r2SCAN predicts that GaBNSb (P3m1) has a phonon-limited resistivity at 300 K of 41.8 μΩ cm.
LDA gives Ba3SrGe2Se8 (Pm) a mean electron effective mass of 0.34 m_e.